When Ca2MgP2O8 in P21/c is calculated with r²SCAN, the density ρ is 3.10 g/cc, the decomposition energy (negative if stable) is 8 meV/atom and the cohesive energy per atom is 5.76 eV/atom. When Zn2MnSr2As2O2 in I4/mmm is calculated with r²SCAN, the density ρ is 5.67 g/cc, the decomposition energy (negative if stable) is 10 meV/atom, the cohesive energy per atom is 3.92 eV/atom and the density of states at the Fermi level is 0.06 per eV per atom. We ran GGA-PBEsol on ordered Hf0.25Zr0.75N in R-3m and found that its density ρ is 9.02 g/cc, its decomposition energy (negative if stable) is 15 meV/atom and its density of states at the Fermi level is 0.31 per eV per atom. We ran optB86b-vdW on ZrNCl in R-3m and found that its density ρ is 4.49 g/cc and its decomposition energy (negative if stable) is -179 meV/atom. We ran r2SCAN+rVV10 on GaNi2Zr2Sb in I-42d and found that its density ρ is 7.62 g/cc, its decomposition energy (negative if stable) is -77 meV/atom and its cohesive energy per atom is 5.40 eV/atom. When Pd7In5 in C2/m is calculated with r²SCAN, the density ρ is 10.26 g/cc, the decomposition energy (negative if stable) is 96 meV/atom, the cohesive energy per atom is 3.87 eV/atom and the density of states at the Fermi level is 0.34 per eV per atom. We ran r²SCAN on ordered AuGaTe0.5S1.5 in C2 and found that its density ρ is 6.71 g/cc, its decomposition energy (negative if stable) is 147 meV/atom and its cohesive energy per atom is 3.35 eV/atom. We ran r²SCAN on InBiO4 in P2/c and found that its density ρ is 8.21 g/cc, its decomposition energy (negative if stable) is 31 meV/atom and its cohesive energy per atom is 3.94 eV/atom. When TaAs in Fm-3m (nonmagnetic calculation) is calculated with r²SCAN, the density ρ is 11.83 g/cc, the cohesive energy per atom is 5.41 eV/atom and the density of states at the Fermi level is 0.761 per eV per atom. We ran r²SCAN on Y2B4C in Pbam and found that its density ρ is 4.82 g/cc, its decomposition energy (negative if stable) is 84 meV/atom, its cohesive energy per atom is 6.37 eV/atom and its density of states at the Fermi level is 0.20 per eV per atom. When MoCoB2 in Pnma (no spin) is calculated with r²SCAN, the density ρ is 8.12 g/cc, the cohesive energy per atom is 6.04 eV/atom and the density of states at the Fermi level is 0.633 per eV per atom. We ran r²SCAN on SnCu2Se2S in Cc (nonmagnetic calculation) and found that its density ρ is 5.46 g/cc, its cohesive energy per atom is 3.54 eV/atom and its density of states at the Fermi level is 0.008 per eV per atom. When beta-CdP2 is calculated with r2SCAN+rVV10, the density ρ is 4.18 g/cc, the decomposition energy (negative if stable) is -30 meV/atom and the cohesive energy per atom is 2.98 eV/atom. Experiment gives CdP2 (α, Pna21) a density of 4.19 g/cm³ (single crystal, directly measured density). We ran r²SCAN on orthorhombic RuB2 and found that its density ρ is 7.57 g/cc, its decomposition energy (negative if stable) is -14 meV/atom, its cohesive energy per atom is 6.52 eV/atom and its density of states at the Fermi level is 0.18 per eV per atom. Experiment gives it a density of 7.567 g/cm³ (X-ray). When Be2Hf in P6/mmm is calculated with r²SCAN, the density ρ is 8.33 g/cc, the decomposition energy (negative if stable) is 3 meV/atom, the cohesive energy per atom is 4.85 eV/atom and the density of states at the Fermi level is 0.49 per eV per atom. Experiment gives it a density of 8.322 g/cm³ (X-ray density). We ran r²SCAN on Cs4Na3CaAu8 in Pm and found that its density ρ is 7.07 g/cc, its decomposition energy (negative if stable) is 59 meV/atom, its cohesive energy per atom is 2.58 eV/atom and its density of states at the Fermi level is 0.37 per eV per atom.